First-principles data

Formula	Space group	Case	Functional	Remark	net magnetization [μB per atom]
PtCo2SiGe	Amm2	P = 6 GPa	MS-PBEl	-	0.00
NiCo2Fe5	P42/mmc	-	SOGGA11	-	2.10
WFe3Ni4	I4/mmm	at 4 GPa	GGA-PBEsol	-	0.85
FeCu2Pt2Pd4	Imm2	-	GGA-PBEsol	-	0.49
Al5CoPt4	P4/mmm	-	r²SCAN+rVV10	-	0.09
Co7Rh	P-6m2	ε_biax = +2.4% in the (11-20) plane, all other strains zero	HSE	-	1.81
CrRb3S4	I-43m	in the unit cell of Rb3CrSe4	r²SCAN	-	0.12
AuCo4Ta	F-43m	-	HSE	doubtful	1.15
Mn2BaNP	Cmcm	P = 7.5 GPa	mBEEF	not the ground state; doubtful: the result may owe much to the strain of another method's geometry	0.84
Pd8Cr	I4/mmm	AFM stacking of FM (001) layers	GGA-PBEsol	-	0.00
AuPd4Fe	Pmmm	AFM ↑↑↓↓	GGA-PBEsol	-	0.00
OsBaF6	R-3m	P = 2.5 GPa	rMS-RPBEl	-	0.25
NpP2	P4/nmm	-	GGA-PBEsol	-	0.86
PtDySb	I-4m2	+1% strain applied along the [001] axis	GGA-PBEsol	-	0.00
V2NiMnO7	C2	-	PBE0	not the ground state	0.64
Co3SiGe2	P-3m1	-	MS1	-	0.45
TiCoY2O6	R-3	-	GGA-PBEsol	doubtful	0.30
hexagonal Gd2O3	-	+0.5% biaxial strain parallel to (10-10)	r²SCAN	-	2.80
VNiO4	P2/c	-2.25% strain applied along the [010] axis	r²SCAN	-	0.17
CoFe7	I4/mmm	-	r²SCAN	-	2.53
FeCuSbAsO6	R3	-	PBEsol+SOC	-	0.30
Ag2CrS2F	P-3m1	spins tetrahedral	HSE	-	0.00
Ru2CoNi2Al3	R3m	+2% uniaxial strain along [1-100]	HSEsol	doubtful: the cells may be in different spin or electronic states, so their differences needn't come from the stated change	0.42
CrBaF6	Fm-3m	-	GGA-PBEsol	-	0.25
CuBa2F6	I4/mmm	-	OFR2	-	0.11
In3AuCo2Ni4	Pm	-0.75% biaxial strain parallel to (001)	r²SCAN	-	0.46
Cu3NiPt4	P4/mmm	+3% strain applied along the [100] axis	r²SCAN	-	0.24
PtMn3Fe2	P-3m1	-2.4% biaxial strain parallel to (0001)	GGA-PBEsol	-	1.80
FeNa2GeS4	C2	120° spin spiral	DFT-LDA	-	0.00
MgVIr4Ga2	P4/mmm	-	DFT-LDA	-	0.12
Rh2CoFe5	I4/mmm	-	rMS-RPBEl	-	2.29
Zr2Ti2CrN5	Cm	spins up-up-down	HSE	-	0.07